ordered Hg0.5Cd0.25Zn0.25S in Pmm2
functional: r²SCAN+rVV10
theoretical Eg (direct): 0.63 eV